Simulation summary

According to PW6B95-D3(BJ)//ωB97X-D3(BJ), the entrance-channel complex of the gas-phase NbH₃F₂ + AlH₃ → NbH₄F + AlH₂F exchange reaction (singlet state) (remark: not checked against measurements) has an enthalpy minus the summed enthalpies of the isolated reactants, all at 298 K of -119.1 kJ/mol.
According to PBE0-D3(BJ)//ωB97X-D3(BJ), the complex of Hf(CH₃O)₃(HCHO) with NH₃ produced in the gas-phase abstraction reaction between Hf(CH₃O)₄ and NH₂ (spin doublet) (remark: not checked against measurements) has an enthalpy minus the summed enthalpies of the isolated reactants, all at 298 K of -122.7 kJ/mol.
According to PW6B95-D3(BJ)//ωB97X-D3(BJ), the intermediate complex on the reactant side of the transition state for the gas-phase insertion Pt(CH₃)₂(CO)₂ + SiF₂ → Pt(SiF₂CH₃)(CH₃)(CO)₂ (singlet state) (remark: not checked against measurements) has an enthalpy minus the summed enthalpies of the isolated reactants, all at 298 K of -41.2 kJ/mol.
According to PBE0-D3(BJ)//ωB97X-D3(BJ), an intermediate of the gas-phase ligand exchange Rh(Me-amd)(CO)2 + AlCl3 → RhCl(CO)2 + Al(Me-amd)Cl2 (singlet, with both the old and the new bonds; Me-amd: N,N'-dimethylacetamidinate) (remark: not checked against measurements) has an enthalpy minus the summed enthalpies of the isolated reactants, all at 298 K of -180.7 kJ/mol.